Simulation summary

CGe2Si2Sn3 (space group #8); GFN1-xTB (tight binding); transverse elastic wave velocity in the polycrystal: 2.361 km/s; θ_D from the mean sound velocity: 281.7 K
Mn-Fe-Pd-Ni compound Mn3FePdNi5 (space group #25); SevenNet-l3i5 (machine-learned potential) (remark: doubtful: it relaxed to a cell whose proportions differ from the given one's by over 8%); transverse elastic wave velocity in the polycrystal: 2.424 km/s; θ_D from the mean sound velocity: 356.0 K
La2Cu5PdNi4 (space group Cmmm); MACE-MPA-0 (machine-learned potential); transverse elastic wave velocity in the polycrystal: 2.325 km/s; θ_D from the mean sound velocity: 310.0 K
ordered ScSi1.5Ge1.5 (space group #12); DFT-PBEsol; transverse elastic wave velocity in the polycrystal: 3.690 km/s; θ_D from the mean sound velocity: 472.6 K